Cs2SnTeSe2(010) [No. 12]
functional: r2SCAN
surface energy: 0.13 J/m2

TlGa8Al7As16(112) [No. 121]
functional: r2SCAN
surface energy: 0.92 J/m2

LaCu3Ti4O12(100) [No. 204]
functional: r2SCAN
surface energy: 1.16 J/m2

Mg3In28CrN32(10-10) [No. 156], nonmagnetic calculation
functional: r2SCAN
surface energy: 1.27 J/m2

Na6Th7GeF30(4-1-32) [No. 148]
functional: r2SCAN
remark: perhaps lowered by a distortion
surface energy: 0.61 J/m2

Os2VAl(331) [No. 225]
functional: r2SCAN
surface energy: 3.49 J/m2

TiFeCo2(111) [No. 123]
functional: r2SCAN
surface energy: 2.61 J/m2

LiAl5Sb4Te2(100) [No. 5]
functional: r2SCAN+rVV10
surface energy: 0.54 J/m2